Simulation summary

Formula, Symmetry, System, Theory, Remark, Mean phonon-defect scattering rate from the mass change alone (1 THz) [ns⁻¹]
β-gallium(III) oxide, "C2/m, no. 12", "S(O), threefold-coordinated O site with two octahedral Ga neighbors, charge state +2, S relaxed off-site, no free-carrier scattering, 1×10²⁰ defects/cm³", HSE06 (partly with r²SCAN force constants) + T-matrix and Boltzmann transport, the same calculation in r2SCAN missed its lab check on dopants that give free carriers; the longest shear waves are probably too slow, 0.0040